When the [Ge(C4H4O5)(OH)3]⁻ anion in water (trigonal bipyramidal, singlet, ligand bound by 1 alcohol O and 1 carboxyl O, protonated at carboxyl O; ligand, in any protonation state: L-malate) is calculated with B3LYP-D4/C-PCM with no outer waters, the highest harmonic wavenumber is 3799 cm-1.

We ran r2SCAN on Si on Hf's site near the interface of Hf0.5Zr0.5O2/SiO2 on Si(001) (0.8 Å into the amorphous SiO2 from interface 2, the first interface of SiO2 with Hf0.5Zr0.5O2, at a site bonded to 5 O, Fermi level at the VBM of Si, against Si and hcp Hf) (remark: one site in one model; not checked against measurements) and found that its formation energy (charge -1) is 4.63 eV and its formation energy (charge -2) is 5.33 eV.

When the reaction Si2H6(g) + H* → SiH3* + SiH4(g) (exchange with a surface group; the molecule's Si atom bonds to the surface group's H atom, and the rest of the molecule stays on the surface) at a surface P atom on H-terminated GaP(001)-(2×2) (one H on each dimer, 1.18 nm² cell) is calculated with r2SCAN+rVV10 (remark: its k-points omit Γ, so the gap may be too wide), the lowest unoccupied level of the slab (after the step, with any gaseous product gone, relative to vacuum) is -3.03 eV.

When heavily doped GaAs (F-43m) with 3.12% substitution of Ga by Pb ([Pb] = 6.9×10²⁰ cm⁻³) (periodic array of neutral dopants, at the undoped r2SCAN lattice, no spin-orbit coupling) is calculated with r2SCAN (remark: not checked against measurements; its carriers are neither clearly free nor bound), the magnetic moment per dopant is 0.25 μB, the magnetic moment on Pb is 0.03 μB and the magnetic moment on Pb's neighbors is 0.09 μB.

We ran rev-vdW-DF2 on Sc-substituted hexagonal MoSi2(10-11) (one Mo site, 1.7 Å below the Si-terminated surface) (remark: this method missed its lab check on pure metals) and found that its substitution energy (Sc taken from solid Sc, Mo returned to solid Mo) is -0.48 eV and its segregation energy (from the like site 4.6 Å deep, negative if this site is favored) is -0.86 eV.

We ran LAK with a full core hole on r2SCAN geometries on an O atom (neighbours Ga at 1.77 Å (which has 4 O), Zn at 1.89 Å (3 O), Zn at 1.97 Å (4 O); 2.94 Å from the defect) at an O vacancy (charge +2; the missing O was bonded to 3 Ga; nearest metals Ga at 2.3 Å, Ga at 2.3 Å, Ga at 2.9 Å, Zn at 3.0 Å and Ga at 3.0 Å) in amorphous multicomponent oxide with In, Ga and Zn cations in a mole ratio of 1:4:1 (1 eV broadening, energy scale calibrated to ZnO's measured peak) (remark: not checked against measurements; a learned potential made the glass; includes a lasting rearrangement of the glass) and found that its peak cross-section of the O K-edge absorption (1st of 4 peaks) is 1.00 Mb, its peak cross-section of the O K-edge absorption (2nd of 4 peaks) is 0.84 Mb, its peak cross-section of the O K-edge absorption (3rd of 4 peaks) is 0.66 Mb and its peak cross-section of the O K-edge absorption (4th of 4 peaks) is 0.41 Mb.

When an O atom (neighbours Ga at 1.84 Å (which has 4 O), Zn at 1.91 Å (4 O), Ga at 1.94 Å (5 O)) in amorphous gallium zinc oxide with an atomic Ga:Zn ratio of 1:2 (defect-free, quenched sample 4) is calculated with HSE06 ΔSCF on r2SCAN geometries (remark: not checked against measurements; a learned potential made the glass), the core-level O 1s binding-energy shift (relative to its element's mean in the defect-free film) is -0.12 eV.

We ran HSE06 on near-interfacial oxygen vacancy in the SiO2/Ge(001) system (2.8 Å into the amorphous SiO2 from interface 2, at a site bonded to 2 Si) (remark: one site in one model; one charge is only metastable; not converged with the cell's size; this method missed its lab check) and found that its transition level above valence band of Ge (+2/+1) is -0.28 eV, its transition level below conduction band of Ge (+2/+1) is 0.95 eV, its transition level above valence band of amorphous SiO2 (+2/+1) is 3.40 eV, its transition level below conduction band of amorphous SiO2 (+2/+1) is 4.07 eV, its transition level above valence band of Ge (+2/0) is -1.04 eV and its transition level below conduction band of Ge (+2/0) is 1.71 eV.

When CH3CNC(CH2)CH2 adsorbed on θ-CuAl2(101) (Al/Cu-terminated) is calculated with optB88-vdW//rev-vdW-DF2 (remark: the same calculation in rev-vdW-DF2 missed its lab check), the formation energy (against CH4(g), NH3(g) and H2(g)) is 5.16 eV.

We ran r2SCAN+rVV10 on a bilayer of MoSSe (S-Mo-Se from the bottom) on MoSSe (Se-Mo-S from the bottom) in AbA BcB stacking (under a vertical pressure of 4 GPa, sites lettered from the bottom, anions in capitals) (remark: not checked against measurements) and found that its interlayer spacing between the facing atomic planes is 2.734 Å, its electrostatic potential step (vacuum above minus below) is -118.6 mV, its interlayer shear mode of rigid layers is 29.2 cm-1, its interlayer breathing mode of rigid layers is 52.3 cm-1, its splitting of the top two valence bands at K is 125 meV and its mean electrostatic potential at the upper layer's atoms minus the lower's is -116.0 mV.

We ran DD-PBE0 on HSE06 geometries on the (O_i–Hf_Al) defect complex in α-Al2O3 (R-3c) (charge 0, spin 1/2, about C1 symmetry, nucleus: Al with 7 O at 1.88 to 2.12 Å, 1.98 Å from the atom with the most spin) (remark: this charge is never the stable one; the isotropic part lacks core polarization) and found that its isotropic ²⁷Al hyperfine coupling a is -28.9 MHz and its axial ²⁷Al hyperfine coupling b (A∥ = a + 2b) is -0.76 MHz.

When B_O in orthorhombic ordered Mg0.5Zn0.5O (Pmc2_1) (an ordered alloy, on the 2a site with 2 Mg + 2 Zn neighbours at a mean 1.98 Å) is calculated with HSE06 + a hydrogenic model with r2SCAN's band mass (remark: the host's gap may be too narrow), the transition level above valence band (+1/0) is 3.78 eV and the transition level below conduction band (+1/0) is 0.08 eV.

When the reaction Si-O + CH3OH → Si-OCH3 + H-O of one molecule with one Si-O bond in organosilicate glass (SiCOH) with CH2 as a quarter of its bridges (modelled as Si32C16O48H32) (at one 1.62 Å bond picked as typical, with the attacked Si bonded to 3 O and 1 C, and the leaving O to 2 Si at an angle of 143° to the bond) is calculated with rev-vdW-DF2 on r2SCAN+rVV10 geometries (remark: not checked against measurements; the glass is a bond-switching model), the energy of the molecule beside the bond before it reacts (relative to the free gas and the empty glass) is -0.56 eV.

We ran PBEsol (partly with r2SCAN force constants) + T-matrix and Boltzmann transport on Ti_Ga in zinc-blende GaAs (charge -1, 2 unpaired electrons, no free-carrier scattering, 1e20 defects/cm³) (remark: the same calculation in r2SCAN missed its lab check on dopants that give free carriers; the defect's scattering is probably a little low; leaves out scattering by the defect's spin or reorientation; from a small supercell, whose images affect the defect strongly; the force constants are rough; sensitive to a small gap between the defect's levels) and found that its lattice thermal conductivity at 300 K (with only the defect's force-constant change) is 22.2 W/(m K).

When the reaction C-C + HBr → C-Br + H-C of one molecule with one C-C bond in hydrogenated amorphous carbon (a-C:H) with 36% H (modelled as C96H54) (at one 1.58 Å bond picked for a low transition state, with the attacked C bonded to 4 C, and the leaving C to 1 H and 2 C at angles of 110° and 125° to the bond) is calculated with rev-vdW-DF2 on r2SCAN+rVV10 geometries (remark: not checked against measurements; the glass is a bond-switching model; the molecule is no longer intact at the start), the energy of the molecule beside the bond before it reacts (relative to the free gas and the empty glass) is -1.47 eV.

When the reaction In-O + H2S → In-SH + H-O of one molecule with one In-O bond in a-InGaZnO4 (mean over 2 typical bonds) is calculated with r2SCAN on r2SCAN+rVV10 geometries (remark: barely checked against measurements; a learned potential made the glass; probably about 0.2 eV too low, to judge by coupled cluster on molecules; the search is unsure in glasses with a metal; many such bonds gave no path; the molecule may have easier ways to react; at some sites the attacked bond doesn't fully break), the transition-state energy (relative to the free gas and the empty glass) is 3.69 eV.

We ran rev-vdW-DF2 on an ordered monolayer of the phosphonic acid C8H19O3P (R-PO(OH)2 → RPO3* + H2, R = octyl) on Ta(110) (clean surface) (5.21 molecules per nm², 2 per cell) (remark: this kind of calculation missed its lab check; such tilts were far too large) and found that its mean tilt of the tails from the surface normal is 26.5 degrees.

We ran HSE06 on near-interfacial oxygen vacancy in the HfO2/GaAs(110) system (0.8 Å into the amorphous HfO2 from interface 1, the upper (110) face of GaAs against HfO2, at a site bonded to 1 Ga + 2 Hf) (remark: one site in one model; shallow levels aren't counted) and found that its stable charge with the Fermi level at the VBM of GaAs is 0.00 e and its stable charge with the Fermi level at the CBM of GaAs is -2 e.

We ran HSE06 (relaxed in HSE06) on the F_O defect in a-Ga-Zn-O (Ga/Zn = 5/1) (mean over sites) (remark: a learned potential made the glass; not checked against measurements; a lower hop is often missed; one hop doesn't show how mobile it is) and found that its lowest single-hop barrier (charge +1, F moves to another place) is 1.29 eV.

We ran r2SCAN on the (Sn_Hf–C_O) defect complex in monoclinic HfO2 (P2_1/c) (on the O site with 3 Hf neighbours at a mean 2.08 Å, net spin 2 μB at charge 0 and 1 μB at charge -1, in a metastable form at charge -1) (remark: one charge is never the lowest (negative U); the spin is unsure; such values missed their lab check) and found that its emission width at 0 K (electron capture at charge 0) is 0.51 eV.

When a Zn atom (bonded to 4 O at 1.92 to 2.11 Å) in amorphous indium zinc oxide with an atomic In:Zn ratio of 1:5 (defect-free, quenched sample 4) is calculated with r2SCAN with semicore states (remark: such values missed their lab check; a learned potential made the glass; the sign means little, as η is near 1), the quadrupole coupling C_Q of ⁶⁷Zn is 21.4 MHz.

We ran BEEF-vdW on rescaled rev-vdW-DF2 geometries on H diffusion toward the bulk at the Pd(111) surface (the most weakly bound atom of an adsorbed layer of 15.1 H atoms/nm² (9 per cell), with the others left on the surface, from its most stable site up to 2.15 Å deep to that 2.15 to 4.3 Å deep) (remark: not checked against measurements) and found that its overall barrier (without zero-point energy) is 0.13 eV.

We ran r2SCAN on an O atom (bonded to 3 In and 1 Zn; to 2 In and 1 Zn without the defect; 3.20 Å from the defect) at an O vacancy with one H 2.6 Å away (charge -1; as H on metal; the missing O was bonded to 1 In, 1 Ga and 2 Zn; the metals nearest to the vacant site are Ga at 1.6 Å, In at 1.7 Å, Zn at 2.2 Å, Zn at 2.3 Å and Zn at 3.6 Å) in amorphous multicomponent oxide with In, Ga and Zn cations in a mole ratio of 2:1:1 (remark: not checked against measurements; a learned potential made the glass; metals trap two of the electrons, and in HSE06 such forms are almost never as stable as charge +1; without the cell's charged background, about 0.2 eV higher per unit of positive charge; with the core hole its sign may differ) and found that its initial-state O 1s binding-energy shift (relative to its element's mean in the defect-free film) is -0.26 eV and its initial-state O 1s binding-energy shift (relative to the same atom without the defect) is 0.10 eV.

When Cu(P(CH3)3)Cp adsorbed on Cu(111) is calculated with r2SCAN+rVV10//rev-vdW-DF2 (remark: the same calculation in rev-vdW-DF2 missed its lab check on binding energies), the harmonic free energy of adsorption at 10 Pa (200 °C) is -0.87 eV, the harmonic free energy of adsorption at 10 Pa (300 °C) is -0.60 eV and the harmonic free energy of adsorption at 10 Pa (400 °C) is -0.34 eV.

When a Si atom (bonded to 1 O at 1.68 Å and 3 Si at 2.39 to 2.49 Å; 1.3 Å from the defect's centre; 0.3 Å into the Si from the Si/SiO2 interface at the channel's upper face) at an O vacancy (charge 0; 0.1 Å into the amorphous SiO2 from the Si/SiO2 interface at the channel's upper face) in a stack of ZrO2/SiO2 gate stack on Si(001) is calculated with PBEsol ΔSCF on HSE06 geometries (remark: atoms' shifts narrowly missed their lab check; one small model of the interface; the frozen core made Si's shifts 12% too large in test molecules), the core-level Si 2p binding-energy shift (relative to the same atom without the defect) is -0.60 eV, the initial-state part of the Si 2p shift (relative to the same atom without the defect) is -0.20 eV and the final-state (screening) part of the Si 2p shift (relative to the same atom without the defect) is -0.40 eV.

When a free-standing (111) slab of cubic (Fm-3m) ZrO2 with 5 cation layers (with 2 × (O replaced by 2 F) on each face per 45 Å² cell) is calculated with r2SCAN+rVV10 (remark: not checked against measurements; the film left that phase as it relaxed, and what it became depends on the search), the excess stress per face along the cell's 7.18 Å edge (positive if tensile) is 1.86 N/m, the excess stress per face perpendicular to the cell's 7.18 Å edge (positive if tensile) is 1.86 N/m and the magnitude of the shear excess stress per face along the cell's 7.18 Å edge is 0.00 N/m.

We ran r2SCAN+rVV10 on a Ti atom (bonded to 4 N, and to N of the surface) of intact adsorbed Ti(NMe2)4 on pristine GaN(10-10) (coverage 1.01 per nm²) (remark: partly dissociated, with a bond stretched by over 18%) and found that its shortest bond length Ti-N is 1.90 Å, its longest bond length Ti-N is 2.31 Å, its bond length Ti-N (to the surface) is 2.02 Å and its height above the adsorbate-free surface's top heavy atom is 2.1 Å.

When an O atom (bonded to 1 In and 3 Zn; 3.20 Å from the defect) at an O vacancy holding two H (charge +2; as one H on metal and a hydroxyl; the missing O was bonded to 3 In and 1 Zn; nearest metals Zn at 1.8 Å, In at 2.2 Å, In at 2.3 Å, In at 2.8 Å and In at 3.0 Å) in amorphous indium zinc oxide with an atomic In:Zn ratio of 1:1 is calculated with LAK on r2SCAN geometries (remark: such values missed their lab check; a learned potential made the glass), the quadrupole coupling C_Q of ¹⁷O is -1.36 MHz.

We ran r2SCAN+rVV10 on aniline adsorbed on bare anatase TiO2(001) (coverage 0.78 per nm², intact) (remark: the real surface's reconstruction is left out; the surface is metastable, as it has a lower form; a bond of the surface opens) and found that its adsorption energy (negative if bound) is -1.95 eV.

When the removal of one surface atom as GeCl(g) on mixed H/Cl-terminated Ge(111), made from the one-H-per-top-Ge-atom surface by replacing 0.8 H per nm² with Cl (1.25 nm² cell) is calculated with r2SCAN+rVV10 (remark: not checked against measurements; an upper bound), the removal energy (at the easiest site found, with any ligands taken from the surface) is 5.02 eV.

We ran HSE06 on the (F_O–Ag_Zn) defect complex in wurtzite ZnO (charge +1, spin 1/2, about Cs symmetry, nucleus: Zn with 4 O at 1.96 to 1.98 Å, 3.53 Å from the atom with the most spin) (remark: the isotropic part lacks core polarization) and found that its isotropic ⁶⁷Zn hyperfine coupling a is -4.81 MHz and its axial ⁶⁷Zn hyperfine coupling b (A∥ = a + 2b) is 0.90 MHz.

When a neutral P atom on N's site in H-covered GaN(000-1) (H on three top atoms in four, 1.05 nm² cell) is calculated with HSE06-D3(BJ)//r2SCAN+rVV10 (remark: r2SCAN+rVV10 missed its lab check), the segregation energy from the fifth atomic layer to the top atomic layer (a covered site) (negative if favourable) is -0.27 eV, the segregation energy from the fifth atomic layer to the top atomic layer (a threefold site) (negative if favourable) is -1.89 eV and the segregation energy from the fifth atomic layer to the third atomic layer (negative if favourable) is -0.27 eV.